Computed values

reaction Ru(acac)2(CO)2* → Ru(acac)2(CO)* + CO* on Ru(0001) precovered with 5.7 CO per nm², 1.59 nm² cell, acac: acetylacetonate by r²SCAN+rVV10//rev-vdW-DF2 (remark: the same calculation in rev-vdW-DF2 missed its lab check on clean surfaces' barriers; it binds differently on the clean surface) -> energy of the transition state less that on the clean surface, both relative to the gas 0.17 eV
(CH3)3CNH2(ads) → CH3C(CH2)(CH3)NH2(ads) + H(ads) on Ir(111) with 1.9 nm⁻² of preadsorbed hexafluoroacetylacetonate, 1.61 nm² cell, hfac: hexafluoroacetylacetonate by r²SCAN+rVV10//rev-vdW-DF2 (remark: the same calculation in rev-vdW-DF2 missed its lab check on clean surfaces' barriers; the clean surface's cell may differ in width) -> energy of the transition state less that on the clean surface, both relative to the gas -0.56 eV
reaction Rh(acac)(cod)* → Rh(cyclo[CH2CH2CHCHCH2CHCHCH])(acac)* + H* on Rh(111) precovered with 23.5 B per nm², 1.57 nm² cell, acac: acetylacetonate, cod: 1,5-cyclooctadiene by r²SCAN+rVV10//rev-vdW-DF2 (remark: the same calculation in rev-vdW-DF2 missed its lab check on clean surfaces' barriers; the layer has a lower arrangement that the search missed; the surface itself rearranges; the search may have missed a lower arrangement of the layer; the slab's lower magnetic state isn't used; it binds differently on the clean surface) -> energy of the transition state less that on the clean surface, both relative to the gas 1.82 eV